Formula, Space group, Functional, Result
CsK₂CrO₄, No. 121, r2SCAN+U, electric field gradient Vzz at O 3.92 ×10²¹ V/m²; asymmetry parameter of the electric field gradient at O 0.78; abs(CQ) for O 2.42 MHz; highest pure quadrupole resonance frequency of oxygen 0.665 MHz
K₂NaCeCl₆, No. 14, r2SCAN+U, electric field gradient Vzz at K -0.81 ×10²¹ V/m²; asymmetry parameter of the electric field gradient at K 0.73; abs(CQ) for K 1.17 MHz; highest pure quadrupole resonance frequency of potassium 0.638 MHz; electric field gradient Vzz at Na 0.11 ×10²¹ V/m²; asymmetry parameter of the electric field gradient at Na 0.71
La₁₁Ni₄Zn₉, No. 65, r2SCAN, electric field gradient Vzz at Ni 6.53 ×10²¹ V/m²; asymmetry parameter of the electric field gradient at Ni 0.77; abs(CQ) for Ni 25.6 MHz; highest pure quadrupole resonance frequency of nickel 14.0 MHz
Ag4InGa3, Imm2, r2SCAN, electric field gradient Vzz at In -5.31 ×10²¹ V/m²; asymmetry parameter of the electric field gradient at In 0.48; abs(CQ) for In 99.1 MHz; highest pure quadrupole resonance frequency of indium 16.2 MHz
KLi2(OH)3, P21/m, r2SCAN+rVV10, electric field gradient Vzz at K 0.70 ×10²¹ V/m²; asymmetry parameter of the electric field gradient at K 0.56; abs(CQ) for K 1.02 MHz; highest pure quadrupole resonance frequency of potassium 0.534 MHz; electric field gradient Vzz at Li 0.103 ×10²¹ V/m²; asymmetry parameter of the electric field gradient at Li 0.94
LaAu2, P6/mmm, r2SCAN, electric field gradient Vzz at La 3.09 ×10²¹ V/m²; asymmetry parameter of the electric field gradient at La 0.00; abs(CQ) for La 15.4 MHz; highest pure quadrupole resonance frequency of lanthanum 3.30 MHz
Na₃P (sodium phosphide), No. 185, r2SCAN, electric field gradient Vzz at P 0.94 ×10²¹ V/m²; asymmetry parameter of the electric field gradient at P 0.18
LaAu4Ge2, P42/mnm, r2SCAN, electric field gradient Vzz at La -8.34 ×10²¹ V/m²; asymmetry parameter of the electric field gradient at La 0.61; abs(CQ) for La 41.6 MHz; highest pure quadrupole resonance frequency of lanthanum 8.55 MHz; electric field gradient Vzz at Ge -8.47 ×10²¹ V/m²; asymmetry parameter of the electric field gradient at Ge 0.34
BaCa₅Ag₆, No. 65, r2SCAN, electric field gradient Vzz at Ba -1.08 ×10²¹ V/m²; asymmetry parameter of the electric field gradient at Ba 0.48; abs(CQ) for Ba 6.16 MHz; highest pure quadrupole resonance frequency of barium 3.20 MHz
NiTiAsO₆, No. 163, r2SCAN+U, electric field gradient Vzz at O 8.95 ×10²¹ V/m²; asymmetry parameter of the electric field gradient at O 0.48; abs(CQ) for O 5.54 MHz; highest pure quadrupole resonance frequency of oxygen 1.60 MHz
TlPb2PuCl8, P2/m, r2SCAN+U, electric field gradient Vzz at Tl 5.36 ×10²¹ V/m²; asymmetry parameter of the electric field gradient at Tl 0.21; electric field gradient Vzz at Pb -10.3 ×10²¹ V/m²; asymmetry parameter of the electric field gradient at Pb 0.67
Zr₂MnIr₄Si₃, No. 115, r2SCAN, electric field gradient Vzz at Zr 4.68 ×10²¹ V/m²; asymmetry parameter of the electric field gradient at Zr 0.82; abs(CQ) for Zr 19.9 MHz; highest pure quadrupole resonance frequency of zirconium 5.43 MHz; electric field gradient Vzz at Mn 0.12 ×10²¹ V/m²; asymmetry parameter of the electric field gradient at Mn 0.00